First-principles data

compound; symmetry; system; functional; remark; mean electron mass [m_e]
monoclinic CdBe2Se2S; Cc; -; MS0; -; 0.29
Ca4H2F2BrCl3; Fmm2; -; HSE06+D3(BJ); -; 0.54
monoclinic HfZr3Ni4Ga2Sb2; C2; -; r2SCAN; doubtful; 0.61
KMnCl3; P4/mbm; -; PBEsol; "not the ground state; doubtful"; 1.25
Cd2Hg3S2Se3; Cm; -; AK13; -; 0.11
tetragonal Al2SiSe; I-42d; -; HSE12; -; 0.34
rhombohedral Rb3K2LiBi2; R-3m; -; mBEEF; -; 0.13
orthorhombic CdZn4Se4Te; Imm2; -; r2SCAN; -; 0.11
At2Br; C2; -; rVV10; -; 0.50
HfPt2S2Se4; C2/m; sheet, 1 layer; rVV10; -; 0.86
monoclinic CaCdV2O7; C2; -; r2SCAN; -; 2.12
rhombohedral CsRb2Au3SbAs; R3m; -; OFR2; -; 0.32
orthorhombic ordered ZnS0.2Te0.8; Imm2; -; r2SCAN; -; 0.14
monoclinic Rb2CdSbH; P2_1/m; -; HISS+SOC; -; 0.34
triclinic InGa3Al2AsSb5; P1; -; PBEsol; doubtful: the gap is so narrow that the bands may be inverted; 0.02
monoclinic Al4Se3STe2; Cm; -; HSE06; -; 0.40
orthorhombic GeC; Cmc2_1; -; GFN1-xTB (tight binding); -; 0.40
ZrS2; R-3m; -; vdW-DF3-opt1; -; 0.43
cubic Ba2AuP; Fm-3m; -; PBEsol; -; 0.13
PbCl3; Fm-3m; -; GLLB-SC; -; 0.27
monoclinic SnPt2O6; C2/m; -; HISS+SOC; -; 1.07
rhombohedral CaTl2PbBr6; R3; -; HSE06; doubtful; 0.73
monoclinic Ca5As4P4; C2/m; -; HSE06; -; 0.44
tetragonal Ga2S5; I4/m; -; r2SCAN; doubtful; 0.67
tetragonal Ag4Cl2IBr; I-4; -; HSE12s; -; 0.30
hexagonal Ta3TeI7; P6_3mc; two-dimensional crystal, number of layers: 1; r2SCAN+D3(BJ)+SOC; doubtful; 1.88
orthorhombic Sn3ZnO4; Amm2; two-dimensional crystal, 3-layer; LDA; -; 0.48
orthorhombic MgVO3; Cmcm; -; r2SCAN; -; 2.34
InSbSe; Cm; -; r2SCAN+D3(BJ); -; 0.26
HfZrS2Se2; C2/m; sheet, 2 layers; optB88-vdW; doubtful: the result may have an error that comes from the set-up or the analysis; 0.44
monoclinic W2S2SeTe; Cm; -; r2SCAN; doubtful; 0.49
monoclinic In3P2As; C2; -; PBEsol; doubtful: the gap is so narrow that the bands may be inverted; 0.02